Computed values

1. SrWO4 (P4/nbm): r2SCAN+rVV10 bulk modulus K 77 GPa [measured: SrWO4 (I41/a): bulk modulus 64 GPa]
2. Pd$_7$In (1 1 6) (No. 139): r2SCAN electron work function 4.89 eV
3. Zr$_2$AuSb$_3$ (No. 115): r2SCAN+rVV10 crystal elongation from the Wulff construction 1, flatness of the Wulff construction 1.16, percentage area of the main crystallographic form in the equilibrium habit 48 %, weighted surface energy γ̄ (Wulff shape) 1.13 J m-2, formation energy of a 5 nm nanoparticle -0.424 eV per atom, sphericity (Wulff construction) 0.92
4. Cd$_3$BeTe$_4$ (1 1 0) (No. 121): r2SCAN+D3 VBM depth below vacuum (semi-local functional) 5.49 eV, E$_{vac}$ − E$_{CBM}$ (semilocal DFT) 3.76 eV
5. Pr$_7$MoNi$_8$Bi$_8$ (No. 216): HSE06 enthalpy of formation -0.62 eV per atom
6. barite-type barium selenate: r2SCAN+rVV10 calculated band gap E$_g$ 4.86 eV
7. SrAl$_2$Se$_4$ (No. 66): PBEsol, at the ground state's structure predicted Ce³⁺ 5d level position below the host CBM 1.34 eV
8. Ba$_4$Sr$_2$Y$_3$Sb$_3$O$_{18}$ (No. 1): DD-r2SCANH with spin-orbit coupling smallest vertical gap relative to the band gap E$_g$, both from DD-r2SCANH 0.00 eV